## In(SeH)Se (space group #33)
r2SCANh results
formation energy: -0.44 eV per atom

## BaYSc4Te8 (space group P2/m)
r²SCAN results
formation energy: -1.57 eV per atom

## La2AlMoO6 (space group P21/c)
r2SCAN+U results
formation energy: -3.30 eV per atom

## Ti8C2N5 (space group P41212)
r²SCAN results
formation energy: -1.66 eV per atom

## NiTiN2 (space group #122)
r²SCAN results
formation energy: -0.76 eV per atom

## TlCu2GeTe4 (space group I-42m)
r2SCAN+rVV10 results
formation energy: -0.07 eV per atom

## MgHg(SH)SCl (space group P21/m)
HSE06+D3 results
formation energy: -0.88 eV per atom

## Bi12NiGa11O48 (space group #65)
HSE results
formation energy: -1.13 eV per atom

## Ti7C6 (space group R-3)
GGA-PBEsol results
formation energy: -0.92 eV per atom

## KHf2GeTe2 (space group #164)
r2SCAN+rVV10 results
formation energy: -1.00 eV per atom

## Ga3Al2O6(AsO4) (space group #148)
r2SCAN+rVV10 results
formation energy: -2.29 eV per atom

## MgIn4As4Te (space group #164)
r2SCAN+rVV10 results
formation energy: -0.36 eV per atom

## Ti47VCoGe47 (space group Pm)
r²SCAN results
formation energy: -0.61 eV per atom

## VMn (space group #221), no spin
r²SCAN results
formation energy: -0.14 eV per atom

## ScPtAl (space group #74)
r²SCAN results
formation energy: -1.12 eV per atom

## CdInAsTe (space group #26)
r2SCAN+rVV10 results
formation energy: -0.41 eV per atom

## BiTcO5 (space group #2)
r²SCAN results
formation energy: -1.44 eV per atom

## LaMgPdGe2 (space group #119)
r²SCAN results
formation energy: -0.83 eV per atom

## SrY4Ga5 (space group #63)
r2SCAN+rVV10 results
formation energy: -0.70 eV per atom

## AcWN3 (space group #76)
HSE results
formation energy: -1.00 eV per atom

## Hf2AuC (space group #63)
r²SCAN results
formation energy: -0.84 eV per atom

## RbNaLiTlF6 (space group P21/c)
r²SCAN results
formation energy: -2.62 eV per atom

## Y5CdSi6Te18 (space group #150)
r2SCAN+rVV10 results
formation energy: -0.77 eV per atom

## LiSn2Te3 (space group P-3m1)
r2SCAN+rVV10 results
formation energy: -0.47 eV per atom

## KYPt4 (space group #164)
r²SCAN results
formation energy: -0.71 eV per atom

## Cs2RbIn2AlSe6 (space group #5)
r2SCAN+rVV10 results
formation energy: -1.20 eV per atom

## PbZn15Sn16O48 (space group #146)
r2SCANh results
formation energy: -1.72 eV per atom

## Ta2MoSi6 (space group #21)
r2SCAN+rVV10 results
formation energy: -0.46 eV per atom

## Al2SiSe (space group #115)
r2SCAN+rVV10 results
formation energy: -0.34 eV per atom

## HfGeBi (space group #129)
r²SCAN results
formation energy: -0.32 eV per atom

## C6H8O2N2S (space group #2)
r2SCAN+rVV10 results
formation energy: -0.31 eV per atom

## Ti24Ge5N21 (space group P-3m1)
GGA-PBEsol results
formation energy: -1.69 eV per atom